First-principles data

1. In3AsSe6 (P-1): r2SCAN+rVV10 calculated density 5.44 g/cm³, energy relative to competing phases 35 meV/atom, cohesive energy of the solid 3.23 eV atom⁻¹
2. TaK12O6 (R-3): DFT (r2SCAN) width of the transparency window above the lowest plasmon 0.33 eV, hyperbolic window width ΔE 0.00 eV, C* (CIE L*C*h) 20, L* 36, CIELAB red–green component 10, b* 17
3. CoNi2Si6 (Immm), (101) surface, no spin: DFT (r2SCAN) workfunction 4.93 eV
4. Ni2AsSe (P-6m2), spin-orbit: if heavy: phonons alone in r2SCAN, at 300 K phonon-limited electrical resistivity at 300 K (r2SCAN, including any spin-orbit correction) 24.84 uOhm cm, electronic mean free path ℓ at T = 300 K from r²SCAN, with any spin–orbit coupling correction included 4.4 nm
5. CuBe2AlS4 (I-4): DFT (r2SCAN) volume per atom 16.3 Å³/atom
6. Al6MgCa3O12 (R3m): DFT (r2SCAN) calculated Eg^dir 1.56 eV
7. KHg2AlTe4 (P3121), temperature: 200: DFT (r2SCAN) c-axis κ_lat at 200 K from first-principles Boltzmann transport (r²SCAN) 0.21 W m-1 K-1
8. C14H3F4 (P-6), compare: mixture: DFT-LDA calculated LDA band gap 0.00 eV
9. Ta7Cu3O19 (P-1): r2SCAN+U formation energy -2.77 eV atom⁻¹
10. Co2MgO4 (P4_122): Boltzmann equation in r2SCAN off-diagonal fraction κOD/κL at 300 K (BTE, r2SCAN) 1.70 %, average phonon broadening relative to mode frequency at 300 K from the BTE with the r2SCAN functional 0.59 %
11. PaCu2Te3 (Cmcm): vdW-DF-cx formation energy -0.37 eV atom⁻¹
12. NbTaLa2O2N4 (Pmn2_1): MPB, on r2SCAN with the gap of HSE06 min. pitch of two adjacent waveguides operating at 633 nm 500 nm
13. ReGe2 (C2/m): DFT (r2SCAN) bulk modulus K 172 GPa
14. PtOs3SrSb12(02-21) surface (R-3): DFT (r2SCAN) surface energy σ 0.98 J/m²
15. Au9Pd3La (C2/m): DFT (r2SCAN) net magnetic moment μ 0.00 μ_B/atom
16. In13Cs3As10 (R3m), temperature: 600, bands: hse06, carriers: holes, doping: 19: AMSET without the carriers' screening of phonons (r2SCAN's bands fitted to HSE06's, with spin-orbit coupling) p-type Seebeck coefficient S (10¹⁹ cm⁻³, 600 K, AMSET) 461 uV/K, maximum p-type power factor at 600 K from AMSET 19.8 μW/(cm K²), p-type PF_max (AMSET, best axis, 600 K) 20.0 μW/(cm K²), thermoelectric power factor (PF) anisotropy ratio, best/worst axis, with hole doping optimized for the best axis (AMSET, T = 600 K) 1.0, p-type zT_max at 600 K for an assumed κ_lat 0.91
17. Cd5Hg3As4Br4 (P2/m): r2SCAN+rVV10 CB to CB+1 separation ΔE at the CBM k-point 0.72 eV, minimum VB1–VB2 splitting over states near the VBM 0.22 eV, lowest hole effective mass in any crystal direction 0.18 mₑ, maximum eigenvalue of the hole effective-mass tensor 1.87 mₑ, depth of the highest opposite-spin valence state below the valence band maximum 0.00 eV, vertical energy spacing from the valence band edge to the next band below 0.99 eV
18. CuGeO3 (P2_1/c): r2SCAN+U calculated density 5.98 g/cm³, energy relative to competing phases 61 meV/atom [observed: CuGeO3 (Pmma): density 5.11 g/cm³]
19. Nb2Hf2Cu3O12 (Pn-3): r2SCAN+U formation energy -2.57 eV atom⁻¹
20. BiInRbCs2As (C2/m), temperature: 300: Boltzmann equation in PET-MAD, on a structure that the potential relaxed and DFT didn't wave-like tunneling fraction of κL at 300 K from the Boltzmann transport equation with a machine learning potential 23.00 %, 4ph share of the total scattering rate of heat-carrying phonons at 300 K (phonon BTE with an ML potential) 17.1 %, mean free path above which phonons carry half of the heat at 300 K (Boltzmann transport, machine-learned potential) 7.6 nm, lattice contribution to the a-axis thermal conductivity at 300 K (MLFF + BTE) 0.32 W m-1 K-1, MLIP-BTE κl ∥ b at 300 K 0.40 W m-1 K-1, c-axis phonon thermal conductivity κph at T = 300 K (Boltzmann transport equation, MLFF) 0.24 W m-1 K-1
21. SnKS2Cl (Pnma): DFT (r2SCAN) calculated density 3.42 g/cm³, energy relative to competing phases 39 meV/atom, cohesive energy of the solid 3.41 eV atom⁻¹
22. CoFe2Mn (F-43m): DFT (r2SCAN) volume per atom 12.0 Å³/atom
23. BiPbO2Cl (Pnma), gap: HSE06, wavelength: 193, period: 100, width: 30, height: 150: r2SCAN+rVV10 with the gap of HSE06, with independent particles index of refraction of the film at 193 nm 2.62, optical constant k of the film at 193 nm 1.78
24. Ac2O3 (Cmcm): DFT (r2SCAN) calculated VBM–CBM gap 3.86 eV
25. wurtzite-derived Mg2SbN3 (Cmc21), temperature: 300, mass of: Sb, mass: 50.0: Boltzmann equation in r2SCAN, with Sb's mass set to 50 coherence fraction κC/(κP + κC) at 300 K from r2SCAN BTE calculations with one element's mass modified 0.51 %, r2SCAN BTE 4ph share of heat-carrying phonon scattering at T = 300 K with mass substitution on one element 2.8 %, phonon mean free path at 50% cumulative lattice thermal conductivity at 300 K (BTE, r2SCAN, one element's mass changed) 158.0 nm, a-axis lattice thermal conductivity κ_lat at 300 K with mass substitution on one element (r2SCAN, phonon BTE) 48.77 W m-1 K-1, κl,b (300 K, BTE, r2SCAN, mass substitution on one element) 53.81 W m-1 K-1, c-axis lattice thermal conductivity at 300 K from the Boltzmann transport equation in r2SCAN with the atomic mass of one element altered 64.61 W m-1 K-1
26. Ti2Zr2LaBa3N8 (Pm): r2SCAN+rVV10 bulk modulus K 124 GPa
27. SrCaVMoO6 (P21), wavelength: 633, thickness: 10: r2SCAN, from the optical spectrum conduction-electron plasma energy 2.21 eV
28. Fe4K3CsSi4O16 (P2_1): r2SCAN+U+rVV10 highest magnetic moment on any atom 3.83 Bohr magnetons, spontaneous magnetization 0.00 T, energy of the lowest non-ferromagnetic order relative to the ferromagnetic state -6 meV per magnetic atom
29. Ta3ScC4 (Pm-3m): DFT (r2SCAN) calculated density 11.72 g/cm³, energy relative to competing phases 24 meV/atom, cohesive energy of the solid 8.08 eV atom⁻¹, DOS(EF) 0.25 per eV per atom
30. β-Lu2Si2O7: DFT (r2SCAN) calculated density 6.24 g/cm³, energy relative to competing phases -20 meV/atom, cohesive energy of the solid 6.93 eV atom⁻¹ [observed: density 6.1 g/cm³ (type C (monoclinic), powder, X-ray density)]
31. Zn2MgAs2 (P-3m1), temperature: 300: Boltzmann equation in r2SCAN BTE-calculated mean phonon thermal conductivity κph at 300 K using the r²SCAN functional 2.43 W m-1 K-1, r2SCAN BTE phonon thermal conductivity κph in the direction of poorest heat conduction at 300 K 1.80 W m-1 K-1, ratio of κL in the most conductive direction to that in the least conductive at 300 K (Boltzmann transport, r²SCAN) 1.53, average phonon broadening relative to mode frequency at 300 K from the BTE with the r2SCAN functional 5.76 %, off-diagonal fraction κOD/κL at 300 K (BTE, r2SCAN) 11.69 %
32. InScSe2 (R-3m): hybrid DFT (HSE06) smallest vertical energy difference, up to 5 eV, between the electron band and the next band near the conduction band edge in HSE06 0.21 eV, limited electron density-of-states effective mass (HSE06) 1.84 mₑ